Relaxed structures from a DFT study of a Ga vacancy near the interface of SiO2 on GaN(1-100)

They can include metastable forms and reference structures, such as a clean host or a free molecule. Learned potentials proposed many of the starting structures, and made any amorphous part.

A periodic cell (Ga79H4N80O70Si35, charge +1), relaxed in r2SCAN:
268
Lattice="12.7344 0 0 0 10.3688 0 -0.7418 0.9081 25.2844" pbc="T T T"
N 10.913 5.368 0.363
N 4.548 4.776 0.641
Ga 1.406 8.015 0.588
N 10.827 9.741 0.618
N 1.472 10.003 0.609
N 7.746 4.52 0.667
N 1.374 4.625 0.723
Ga 7.729 2.595 0.822
Ga 4.575 2.829 0.81
Ga 7.655 7.933 0.798
Ga 4.534 7.994 0.826
N 4.623 9.953 0.828
Ga 1.297 2.663 0.904
N 7.674 9.897 0.929
Ga 10.901 7.706 0.985
Ga 12.518 0.162 1.477
Ga 9.342 5.316 1.531
Ga 12.504 5.402 1.456
Ga 2.95 5.41 1.613
N 12.627 7.361 1.644
Ga 9.338 0.104 1.692
Ga 3.004 0.219 1.721
N 3.002 2.158 1.722
Ga 6.16 5.341 1.657
N 6.096 7.281 1.749
N 2.895 7.361 1.676
O 9.236 2.001 1.824
N 6.14 2.154 1.8
N 9.222 7.274 1.761
Ga 6.138 0.215 1.854
Ga 12.562 2.745 3.338
N 12.502 4.719 3.313
N 9.351 4.697 3.388
N 2.974 4.755 3.447
N 12.524 9.941 3.365
Ga 2.995 2.801 3.534
Ga 9.355 2.764 3.541
N 6.156 4.737 3.493
Ga 2.936 7.963 3.517
Ga 12.557 7.976 3.48
N 2.969 9.918 3.514
N 9.355 9.898 3.522
Ga 6.17 2.793 3.592
Ga 6.135 7.941 3.57
Ga 9.309 7.944 3.564
N 6.148 9.894 3.62
N 10.987 2.137 4.338
Ga 1.35 5.369 4.345
Ga 10.947 5.356 4.331
Ga 1.363 0.209 4.381
Ga 10.962 0.183 4.382
N 1.371 2.159 4.383
Ga 4.551 5.39 4.414
Ga 7.768 5.366 4.392
N 1.359 7.323 4.439
N 10.958 7.317 4.391
Ga 4.543 0.195 4.478
Ga 7.767 0.185 4.465
N 4.565 2.148 4.461
N 7.776 2.138 4.463
N 4.521 7.333 4.451
N 7.734 7.31 4.471
Ga 1.365 2.797 6.226
Ga 10.954 2.79 6.211
N 1.362 4.749 6.19
N 7.763 4.742 6.231
N 10.938 4.743 6.181
N 4.561 4.75 6.244
Ga 10.958 7.965 6.249
N 1.367 9.931 6.212
N 10.953 9.922 6.214
Ga 4.564 2.799 6.283
Ga 7.765 2.791 6.286
Ga 1.375 7.975 6.275
Ga 4.538 7.975 6.293
Ga 7.745 7.967 6.3
N 4.546 9.924 6.286
N 7.759 9.918 6.282
N 2.953 2.158 7.143
N 12.517 2.152 7.142
Ga 2.951 5.393 7.145
Ga 12.517 5.389 7.147
N 6.167 2.156 7.174
N 9.372 2.155 7.163
Ga 6.165 5.388 7.162
Ga 9.359 5.382 7.152
N -0.2 7.34 7.209
N 2.949 7.344 7.219
N 6.138 7.337 7.19
N 9.368 7.333 7.163
Ga -0.206 10.567 7.16
Ga 2.947 10.573 7.172
Ga 6.152 10.569 7.176
Ga 9.366 10.568 7.16
Ga -0.226 2.805 8.978
Ga 2.96 2.806 8.972
Ga 6.167 2.811 9.004
Ga 9.349 2.804 9.015
N -0.22 4.761 8.984
N 2.953 4.762 8.972
N 6.169 4.762 8.997
N 9.355 4.753 8.99
Ga 6.139 7.986 9.028
Ga 9.373 7.986 8.997
N -0.205 9.935 8.986
N 2.955 9.94 8.995
N 6.145 9.934 8.993
N 9.355 9.941 8.986
Ga -0.178 7.987 9.066
Ga 2.955 7.996 9.075
N 1.366 2.151 9.856
N 4.564 2.159 9.868
N 7.748 2.186 9.949
N 10.934 2.173 9.934
Ga 1.37 5.428 9.912
Ga 4.554 5.415 9.882
Ga 7.77 5.379 9.936
Ga 10.932 5.386 9.947
N 7.767 7.332 9.865
Ga 1.378 10.556 9.938
Ga 4.55 10.568 9.916
Ga 7.741 10.599 9.878
Ga 10.946 10.583 9.909
N 10.955 7.339 9.951
N 4.547 7.364 9.993
N 1.399 7.372 10.084
Ga 1.373 2.853 11.637
Ga 4.547 2.829 11.667
N 1.363 4.815 11.72
N 4.555 4.786 11.682
Ga 7.776 8.019 11.65
N 4.532 9.941 11.734
N 10.949 9.935 11.719
N 7.724 9.963 11.675
Ga 7.715 2.816 11.817
Ga 10.938 2.831 11.774
N 7.786 4.758 11.795
N 10.909 4.777 11.793
Ga 10.963 7.988 11.773
N 1.385 9.914 11.756
Ga 4.575 8.008 11.859
Ga 1.416 7.997 12.023
N 2.945 2.21 12.518
N -0.171 2.131 12.608
N 9.338 2.131 12.642
Ga 6.145 5.368 12.649
N 6.254 7.322 12.618
N 9.327 7.412 12.647
Ga 9.329 10.566 12.595
N 6.088 2.128 12.722
Ga -0.214 5.357 12.75
Ga 2.983 5.399 12.673
Ga -0.203 10.535 12.684
Ga 6.136 10.534 12.668
Ga 2.957 10.6 12.721
Ga 9.347 5.434 12.791
N -0.239 7.311 12.906
N 3.104 7.363 13.119
H 9.372 2.402 13.628
Si 0.024 2.747 14.24
Si 2.881 2.842 14.166
O 2.868 4.431 14.171
O 5.958 4.409 14.177
O 6.111 9.533 14.195
O 9.173 9.761 14.193
H 2.87 10.26 14.194
Si 5.741 2.834 14.322
O -0.184 4.332 14.25
Si 6.386 7.96 14.265
Si 9.231 8.166 14.259
O -0.23 9.619 14.264
Si 12.161 8.076 14.508
O 9.501 5.073 14.567
O 1.492 2.267 14.772
O 4.264 2.33 14.817
Si 3.643 7.507 14.901
O 7.842 7.586 14.896
O 10.621 7.744 14.945
O 5.216 7.091 14.964
O 11.605 1.952 15.053
O 6.673 2.189 15.438
O 0.206 7.407 15.746
O 3.7 8.949 15.698
O 2.861 6.479 15.864
Si 9.369 4.798 16.143
O 7.887 4.254 16.465
Si 11.373 2.386 16.59
O 10.399 3.644 16.616
Si 7.282 2.813 16.79
O 8.334 1.658 17.103
O 0.076 2.804 17.185
O 9.605 5.985 17.218
Si 3.914 9.223 17.299
Si 0.146 7.645 17.358
O 10.818 1.172 17.503
Si 2.807 6.47 17.494
O 0.486 9.214 17.55
O 2.842 10.38 17.687
O 1.26 6.623 17.954
O 3.618 7.782 17.995
O 5.312 9.67 18.019
O 6.319 3.029 18.052
O 11.499 7.414 18.138
Si 9.377 1.288 18.233
O 3.494 5.174 18.164
Si 1.468 10.069 18.489
Si 10.119 6.702 18.56
Si 0.469 2.593 18.734
O 8.941 10.269 18.849
O 0.782 1.041 19.034
O 1.74 3.477 19.011
O 8.956 7.714 19.038
O 9.421 2.491 19.336
Si 3.154 4.091 19.325
Si 5.803 2.628 19.516
O 4.224 2.906 19.452
Si 5.64 9.917 19.613
O 12.013 3.162 19.662
O 1.842 9.11 19.721
O 6.085 1.083 19.833
Si 8.548 9.057 19.807
O 10.42 5.82 19.91
O 6.945 9.051 20.087
Si 10.666 2.652 20.366
O 4.32 9.655 20.545
O 6.515 3.463 20.718
O 11 1.12 20.782
O 3.065 4.762 20.784
Si 2.935 8.848 20.862
O 3.369 7.313 20.959
O 9.487 9.262 21.142
O 8.175 5.464 21.2
Si 9.793 5.33 21.317
O 5.464 5.799 21.293
O 10.239 3.76 21.484
Si 3.857 5.918 21.542
Si 6.73 4.816 21.557
Si 10.79 10.129 21.602
O 12.084 9.141 21.688
O 2.072 9.185 22.193
O 10.331 6.188 22.659
Si 0.572 9.361 22.767
O 3.407 5.772 23.108
O 10.525 10.752 23.084
O 0.321 10.94 23.131
O 6.769 4.615 23.185
O 8.107 10.517 23.841
O 2.626 0.966 23.87
O 8.16 6.729 23.885
O 5.434 11.01 23.891
O 5.573 6.72 24.138
Si 9.754 6.818 24.052
O 0.376 8.477 24.119
N 9.775 3.713 24.239
Si 6.89 5.826 24.241
Si 9.63 10.2 24.242
Si 1.091 1.325 24.301
O 9.94 8.524 24.293
Si 3.985 6.563 24.378
Si 6.898 0.973 24.544
Si 4.058 1.272 24.517
O 0.735 2.87 24.505
N 10.515 2.97 24.543
O 3.434 8.051 24.54
O 7.27 2.519 24.617
O 4.216 2.863 24.568
H 6.853 8.573 24.597
H 0.678 5.72 25.002

A periodic cell (Ga79H4N80O70Si35, charge +2, net moment 1 μB), relaxed in r2SCAN:
268
Lattice="12.7344 0 0 0 10.3688 0 -0.7418 0.9081 25.2844" pbc="T T T"
Ga 1.847 2.995 0.317
N 10.913 5.41 0.359
N 1.465 10.031 0.55
N 1.483 4.825 0.565
N 4.582 4.812 0.634
Ga 1.434 8.014 0.568
N 10.794 9.685 0.582
N 12.124 2.699 0.699
N 7.757 4.534 0.658
Ga 7.802 2.612 0.819
Ga 4.706 2.871 0.817
Ga 7.674 7.951 0.783
Ga 4.565 8.052 0.816
N 4.631 10.011 0.812
Ga 10.893 7.622 0.936
N 7.686 9.916 0.906
Ga 12.525 5.38 1.427
Ga 12.462 10.283 1.424
Ga 9.336 5.324 1.539
N 12.292 2.003 1.63
N 2.998 2.24 1.615
Ga 3.026 5.517 1.619
N 12.641 7.369 1.628
Ga 9.345 0.101 1.684
Ga 2.985 0.269 1.67
Ga 6.193 5.384 1.654
N 6.11 7.32 1.741
N 2.926 7.439 1.674
Ga 6.16 0.23 1.844
O 9.273 2.004 1.845
N 6.2 2.168 1.79
N 9.22 7.273 1.764
N 12.514 4.754 3.303
N 12.515 9.936 3.346
N 9.353 4.705 3.391
N 2.973 4.8 3.416
Ga 2.968 2.854 3.478
N 6.159 4.764 3.482
Ga 2.944 8.023 3.518
Ga 12.553 7.972 3.483
N 9.352 9.911 3.516
N 2.96 9.983 3.47
Ga 6.173 2.821 3.59
Ga 9.336 2.776 3.566
Ga 12.499 2.852 3.589
Ga 6.142 7.969 3.57
Ga 9.309 7.958 3.561
N 6.145 9.921 3.608
Ga 1.368 5.418 4.347
Ga 10.932 5.39 4.341
Ga 1.351 0.221 4.365
Ga 10.954 0.18 4.39
N 10.939 2.141 4.412
N 1.369 2.181 4.358
N 4.535 2.187 4.409
Ga 4.557 5.422 4.411
Ga 7.767 5.386 4.402
N 10.956 7.334 4.394
N 1.371 7.359 4.43
N 4.521 7.366 4.439
Ga 4.538 0.231 4.46
Ga 7.763 0.199 4.47
N 7.759 2.152 4.469
N 7.735 7.329 4.47
Ga 1.372 2.815 6.243
N 1.361 4.766 6.175
N 4.557 4.771 6.228
N 7.76 4.756 6.231
N 10.936 4.757 6.181
N 10.949 9.933 6.216
N 1.362 9.955 6.194
Ga 4.553 2.82 6.262
Ga 7.752 2.807 6.299
Ga 10.922 2.805 6.274
Ga 1.373 7.998 6.28
Ga 4.537 7.998 6.293
Ga 7.743 7.982 6.307
Ga 10.955 7.978 6.263
N 4.538 9.949 6.263
N 7.754 9.933 6.279
N 2.954 2.173 7.134
N 12.518 2.168 7.143
Ga 2.952 5.412 7.147
N 6.146 2.171 7.161
N 9.347 2.163 7.188
Ga 6.16 5.404 7.166
Ga 9.353 5.397 7.165
Ga 12.516 5.404 7.154
N 9.364 7.346 7.165
N -0.199 7.354 7.206
N 2.948 7.363 7.212
N 6.132 7.353 7.186
Ga -0.209 10.58 7.165
Ga 2.945 10.588 7.169
Ga 6.142 10.584 7.175
Ga 9.357 10.575 7.172
Ga -0.227 2.815 8.992
Ga 2.959 2.817 8.977
Ga 6.156 2.82 9.005
Ga 9.335 2.813 9.041
N -0.222 4.77 8.981
N 2.95 4.773 8.965
N 6.164 4.771 8.992
N 9.351 4.762 8.993
Ga 6.133 7.996 9.033
Ga 9.369 7.994 9.009
N -0.208 9.944 8.984
N 6.138 9.945 8.985
N 9.35 9.948 8.99
N 2.95 9.951 8.986
Ga -0.18 7.996 9.076
Ga 2.951 8.006 9.081
N 1.366 2.159 9.856
N 4.558 2.165 9.867
N 10.931 2.18 9.938
Ga 1.367 5.437 9.918
Ga 4.551 5.423 9.887
Ga 7.763 5.387 9.945
N 7.76 7.339 9.866
Ga 1.375 10.563 9.944
Ga 4.544 10.575 9.921
Ga 7.732 10.605 9.885
Ga 10.943 10.59 9.917
N 7.732 2.192 9.953
Ga 10.929 5.394 9.956
N 10.953 7.347 9.954
N 4.543 7.372 9.993
N 1.396 7.381 10.084
Ga 1.371 2.856 11.644
Ga 4.545 2.831 11.675
N 1.358 4.818 11.72
N 4.552 4.788 11.683
Ga 7.771 8.021 11.657
N 4.526 9.944 11.733
N 10.946 9.938 11.723
N 7.718 9.965 11.676
Ga 7.706 2.819 11.828
Ga 10.935 2.835 11.786
N 7.781 4.761 11.796
N 10.906 4.781 11.797
Ga 10.96 7.991 11.783
N 1.382 9.918 11.758
Ga 4.57 8.011 11.868
Ga 1.413 8.001 12.037
N 2.942 2.212 12.522
N -0.173 2.134 12.612
N 9.332 2.133 12.643
N 6.248 7.322 12.62
N 9.322 7.413 12.65
Ga 9.323 10.568 12.6
N 6.083 2.128 12.727
Ga 2.979 5.4 12.676
Ga 6.141 5.369 12.658
Ga -0.206 10.537 12.693
Ga 6.131 10.535 12.675
Ga 2.954 10.602 12.727
Ga -0.217 5.36 12.757
Ga 9.341 5.436 12.8
N -0.242 7.313 12.914
N 3.098 7.361 13.124
H 9.366 2.403 13.63
Si 0.023 2.749 14.247
Si 2.879 2.844 14.172
O 2.866 4.433 14.172
O 5.961 4.404 14.182
O 6.101 9.53 14.197
O 9.165 9.762 14.195
H 2.868 10.257 14.199
Si 5.741 2.83 14.333
O -0.186 4.333 14.254
Si 6.378 7.957 14.27
Si 9.224 8.167 14.265
O -0.231 9.618 14.27
Si 12.156 8.076 14.521
O 9.491 5.061 14.572
O 1.491 2.268 14.775
O 4.261 2.331 14.822
Si 3.637 7.494 14.911
O 7.836 7.584 14.898
O 10.615 7.744 14.948
O 5.211 7.08 14.963
O 11.606 1.949 15.058
O 6.67 2.175 15.444
O 3.697 8.939 15.698
O 0.194 7.409 15.764
O 2.86 6.468 15.881
Si 9.36 4.782 16.149
O 7.883 4.23 16.476
Si 11.374 2.381 16.597
O 10.39 3.63 16.623
Si 7.288 2.784 16.799
O 8.339 1.624 17.105
O 0.075 2.814 17.188
O 9.6 5.969 17.223
Si 3.906 9.219 17.298
Si 0.131 7.64 17.378
O 10.829 1.162 17.51
Si 2.799 6.466 17.512
O 0.453 9.215 17.572
O 2.827 10.371 17.676
O 1.254 6.627 17.97
O 3.609 7.782 18.003
O 5.301 9.666 18.023
O 6.34 2.992 18.074
Si 9.381 1.238 18.231
O 3.484 5.176 18.202
O 11.493 7.383 18.171
Si 1.455 10.077 18.484
Si 10.118 6.653 18.579
Si 0.456 2.607 18.74
O 8.969 10.193 18.813
O 0.798 1.061 19.032
O 1.69 3.531 19.063
O 8.954 7.647 19.093
Si 3.148 4.059 19.33
O 9.399 2.406 19.374
O 4.18 2.832 19.364
Si 5.762 2.587 19.51
Si 5.632 9.884 19.619
O 11.977 3.141 19.658
O 1.823 9.129 19.728
Si 8.549 9.018 19.805
O 6.053 1.052 19.869
O 10.416 5.735 19.912
O 6.947 9.028 20.081
Si 10.661 2.587 20.38
O 4.324 9.575 20.559
O 6.41 3.453 20.733
O 11.052 1.058 20.769
O 3.163 4.653 20.831
Si 2.926 8.779 20.828
O 3.313 7.226 20.861
O 8.176 5.381 21.216
O 9.472 9.25 21.153
Si 9.794 5.241 21.319
O 5.489 5.844 21.319
O 10.232 3.676 21.521
Si 3.873 5.895 21.525
Si 6.706 4.793 21.56
Si 10.8 10.081 21.594
O 12.059 9.041 21.696
O 2.075 9.044 22.192
O 10.34 6.106 22.662
Si 0.574 9.248 22.739
O 3.409 5.814 23.104
O 10.556 10.732 23.077
O 0.35 10.837 23.078
O 6.728 4.601 23.199
O 2.667 0.912 23.828
O 8.106 10.513 23.804
O 8.166 6.705 23.856
O 5.465 11.088 23.879
Si 9.757 6.792 24.014
O 5.593 6.759 24.133
O 0.382 8.4 24.126
Si 1.122 1.256 24.206
O 0.784 2.833 24.238
Si 6.886 5.828 24.225
O 9.937 8.496 24.238
Si 9.623 10.169 24.198
Si 4.008 6.606 24.362
Si 6.94 1.008 24.524
Si 4.072 1.305 24.492
O 4.142 2.906 24.537
O 3.445 8.085 24.549
O 7.374 2.54 24.618
H 6.892 8.576 24.586
H 0.726 6.198 24.932

A periodic cell (Ga79H4N80O70Si35, net moment 1 μB), relaxed in r2SCAN:
268
Lattice="12.7344 0 0 0 10.3688 0 -0.7418 0.9081 25.2844" pbc="T T T"
Ga 1.623 2.96 0.274
N 10.889 5.415 0.336
N 1.588 4.895 0.448
N 1.481 10.033 0.512
N 4.612 4.808 0.626
Ga 1.385 8.012 0.607
N 10.829 9.68 0.608
N 7.762 4.534 0.65
Ga 7.773 2.607 0.824
Ga 4.631 2.852 0.782
Ga 7.698 7.947 0.803
Ga 4.558 8.054 0.825
N 4.645 10.005 0.822
N 7.707 9.912 0.927
N 12.605 2.986 0.973
Ga 10.962 7.556 0.956
Ga 12.527 4.993 1.342
Ga 12.489 0.13 1.435
Ga 9.348 5.313 1.54
Ga 2.966 0.292 1.646
N 2.964 2.249 1.58
Ga 6.189 5.374 1.65
Ga 3.003 5.507 1.583
Ga 9.387 0.1 1.688
N 6.121 7.314 1.743
N 12.668 7.284 1.653
N 2.938 7.442 1.675
Ga 6.164 0.235 1.843
N 12.282 2.001 1.819
N 6.165 2.174 1.779
N 9.245 7.263 1.769
O 9.216 1.993 1.869
Ga 2.92 2.839 3.43
N 9.346 4.693 3.401
N 12.496 4.712 3.376
N 2.959 4.794 3.405
Ga 12.555 7.957 3.446
N 12.509 9.919 3.37
N 6.153 4.762 3.487
Ga 2.931 8.018 3.504
N 9.348 9.902 3.53
N 2.951 9.981 3.464
Ga 6.148 2.815 3.575
Ga 9.336 2.76 3.575
Ga 12.436 2.774 3.557
Ga 9.321 7.95 3.558
Ga 6.138 7.964 3.564
N 6.14 9.919 3.614
Ga 1.335 5.395 4.323
Ga 10.947 5.372 4.34
Ga 1.334 0.221 4.352
Ga 4.519 0.233 4.44
Ga 10.958 0.17 4.395
N 1.354 2.173 4.389
N 4.51 2.188 4.404
Ga 4.532 5.413 4.388
Ga 7.766 5.379 4.391
N 1.37 7.347 4.439
N 10.954 7.323 4.411
N 4.517 7.361 4.442
Ga 7.761 0.198 4.459
N 10.883 2.118 4.498
N 7.733 2.151 4.476
N 7.733 7.324 4.473
Ga 1.358 2.812 6.222
Ga 4.532 2.817 6.24
N 1.357 4.766 6.192
N 4.546 4.771 6.228
N 7.75 4.755 6.238
N 10.919 4.756 6.213
N 1.357 9.948 6.207
N 10.938 9.922 6.242
Ga 7.738 2.803 6.292
Ga 10.902 2.803 6.292
Ga 1.365 7.992 6.262
Ga 4.527 7.996 6.277
Ga 7.738 7.981 6.295
Ga 10.951 7.97 6.253
N 4.529 9.949 6.261
N 7.745 9.932 6.285
N 2.944 2.174 7.146
Ga 2.94 5.411 7.135
Ga 12.511 5.398 7.146
N 6.129 2.173 7.167
N 9.32 2.162 7.219
N 12.509 2.167 7.165
Ga 6.147 5.403 7.15
Ga 9.343 5.396 7.162
N -0.203 7.349 7.218
N 9.353 7.346 7.176
N 2.943 7.363 7.22
N 6.124 7.354 7.189
Ga 2.933 10.589 7.157
Ga 6.131 10.586 7.16
Ga 9.349 10.575 7.168
Ga 12.519 10.579 7.158
Ga -0.234 2.817 8.989
Ga 2.95 2.82 8.967
Ga 6.143 2.823 8.995
Ga 9.32 2.816 9.044
N -0.23 4.773 8.995
N 2.944 4.777 8.973
N 6.154 4.775 8.995
N 9.338 4.766 9.009
Ga 6.125 7.999 9.021
Ga 9.36 7.997 9.001
N -0.215 9.946 8.995
N 6.129 9.949 8.988
N 2.944 9.954 8.991
N 9.339 9.951 9.003
Ga -0.188 7.998 9.064
Ga 2.945 8.009 9.067
N 1.36 2.163 9.867
N 4.549 2.17 9.876
N 10.92 2.185 9.95
Ga 1.361 5.439 9.912
Ga 4.543 5.427 9.88
Ga 7.752 5.391 9.939
N 7.75 7.344 9.872
Ga 1.369 10.567 9.937
Ga 4.536 10.58 9.912
Ga 7.721 10.61 9.879
Ga 10.935 10.594 9.911
N 7.716 2.197 9.967
Ga 10.921 5.397 9.951
N 4.536 7.376 9.997
N 10.945 7.35 9.959
N 1.391 7.384 10.09
Ga 1.366 2.862 11.642
Ga 4.538 2.838 11.671
N 1.353 4.825 11.725
N 4.547 4.795 11.687
Ga 7.763 8.028 11.652
N 10.938 9.945 11.728
N 4.52 9.951 11.736
N 7.708 9.972 11.681
Ga 7.696 2.825 11.825
Ga 10.927 2.84 11.783
N 7.772 4.768 11.805
N 10.899 4.788 11.805
Ga 10.951 7.998 11.775
N 1.376 9.925 11.762
Ga 4.564 8.016 11.857
Ga 1.404 8.005 12.019
N 2.937 2.22 12.529
N -0.179 2.141 12.62
N 6.242 7.33 12.624
Ga 9.315 10.576 12.595
N 6.074 2.135 12.736
N 9.324 2.14 12.65
Ga 2.973 5.406 12.671
Ga 6.133 5.375 12.657
N 9.315 7.421 12.653
Ga -0.213 10.543 12.689
Ga 6.122 10.541 12.672
Ga 2.947 10.608 12.724
Ga -0.224 5.366 12.754
Ga 9.334 5.442 12.798
N -0.249 7.321 12.915
N 3.095 7.366 13.126
H 9.356 2.408 13.636
Si 0.019 2.758 14.248
Si 2.876 2.853 14.173
O 2.865 4.441 14.174
O 5.956 4.413 14.189
O 6.096 9.54 14.201
O 9.16 9.772 14.196
H 2.863 10.272 14.199
Si 5.735 2.839 14.336
O -0.191 4.343 14.259
Si 6.373 7.966 14.268
Si 9.219 8.176 14.262
O -0.238 9.627 14.273
Si 12.15 8.084 14.515
O 9.486 5.076 14.578
O 1.487 2.282 14.784
O 4.256 2.343 14.834
Si 3.632 7.498 14.902
O 7.831 7.597 14.902
O 5.209 7.09 14.971
O 10.609 7.756 14.951
O 11.605 1.961 15.068
O 6.667 2.187 15.45
O 3.689 8.943 15.693
O 0.188 7.414 15.759
O 2.856 6.471 15.874
Si 9.36 4.796 16.154
O 7.883 4.241 16.481
Si 11.373 2.393 16.605
O 10.392 3.644 16.629
Si 7.288 2.794 16.805
O 8.342 1.639 17.112
O 0.073 2.823 17.2
O 9.597 5.982 17.228
Si 3.907 9.217 17.292
Si 0.131 7.646 17.373
O 10.825 1.172 17.513
Si 2.799 6.464 17.505
O 0.456 9.22 17.564
O 2.83 10.373 17.668
O 1.254 6.63 17.961
O 3.614 7.778 17.989
O 5.304 9.66 18.016
O 6.337 3.002 18.075
Si 9.38 1.247 18.242
O 3.476 5.169 18.19
O 11.495 7.387 18.166
Si 1.461 10.075 18.483
Si 10.121 6.658 18.59
Si 0.455 2.607 18.752
O 8.962 10.2 18.81
O 0.804 1.059 19.026
O 1.69 3.532 19.068
O 8.964 7.66 19.098
Si 3.15 4.06 19.334
O 9.403 2.413 19.382
O 4.179 2.829 19.351
Si 5.761 2.589 19.513
Si 5.631 9.879 19.617
O 11.976 3.133 19.666
O 1.836 9.119 19.712
O 6.051 1.05 19.849
Si 8.557 9.03 19.82
O 10.422 5.734 19.91
O 6.95 9.031 20.076
Si 10.661 2.584 20.402
O 4.32 9.573 20.546
O 6.411 3.443 20.733
O 11.041 1.055 20.781
O 3.174 4.654 20.827
O 3.345 7.211 20.807
Si 2.929 8.756 20.824
O 8.179 5.367 21.182
O 9.475 9.265 21.158
Si 9.796 5.251 21.328
O 5.5 5.832 21.296
O 10.236 3.684 21.526
Si 3.887 5.897 21.527
Si 6.715 4.787 21.566
Si 10.81 10.082 21.631
O 12.062 9.037 21.693
O 2.067 8.972 22.174
O 10.333 6.125 22.646
Si 0.579 9.237 22.751
O 0.408 10.835 23.025
O 3.416 5.838 23.089
O 10.578 10.73 23.105
O 6.745 4.596 23.192
O 8.156 6.709 23.804
O 8.141 10.517 23.821
O 2.739 11.161 23.798
O 5.504 11.045 23.886
Si 9.744 6.806 24.015
O 1.028 2.817 24.107
O 5.599 6.748 24.095
O 0.381 8.413 24.131
Si 1.203 1.237 24.169
Si 6.894 5.83 24.226
O 9.946 8.496 24.224
Si 9.655 10.171 24.252
Si 4.017 6.604 24.372
Si 6.965 0.995 24.546
Si 4.103 1.264 24.492
O 4.187 2.862 24.523
O 3.473 8.09 24.544
O 7.369 2.537 24.623
H 6.912 8.562 24.607
H 0.86 6.342 24.863
